Simulation summary

According to rVV10, SrSnBr₄ (P4/nmm) (at 2 GPa) has an atomic volume of 29.5 Å3/atom. According to PBEsol, Fe3Ni2 (P4/mmm) has an atomic volume of 10.8 Å3/atom.